Task: estimate the HSE12 result for ordered Mg0.25Cd0.75O [P-43m] (ε_[110] = -0.75%, uniaxial).
Answer: calculated smallest direct gap 2.256 eV, energy relative to the unstrained cell 0.206 meV/atom and uniaxial stress, positive in tension -0.591 GPa

Q: What does DFT-LDA give for As5BGa2In2 [I-4m2] (ε_[110] = +3%, uniaxial)?
A: The volume is 22.5 Å³ per atom.

Q: What does hybrid DFT (HSE06) give for Pd2SrZr [P4/mmm] (ε_biax = -1.5% in the (001) plane, all other strains zero)?
A: The calculated band gap is 0.00 eV.

Task: estimate the BEEF-vdW result for AuGaSe2 [P-4m2] (in the unit cell of AgGaSe2) (remark: without LO-TO splitting).
Answer: highest zone-center phonon 241 cm⁻¹